DFT results

formula	system	theory	remark	result
polar orthorhombic (Pca21) ZrO2	clamped to the polar phase's (011) plane at +3% biaxial strain, in its own lowest orientation	HSE06 on r2SCAN+rVV10 geometries	not checked against measurements	relative energy with respect to the ferroelectric Pca2_1 film 0.0 meV per formula unit
reaction Si2H6* → 2 SiH3* on Ni/Si-terminated NiSi(111) precovered with 0.6 iPr-dad per nm²	1.54 nm² cell, iPr-dad: 1,4-diisopropyl-1,4-diazabutadiene	harmonic transition-state theory on rev-vdW-DF2	this method missed its lab check on clean surfaces' barriers; an adsorbed state may be short-lived	log₁₀ of the forward rate constant kf (s⁻¹) at 200 °C 8.0; log₁₀ of the forward rate constant kf (s⁻¹) at 300 °C 8.8; log₁₀ of the forward rate constant kf (s⁻¹) at 400 °C 9.4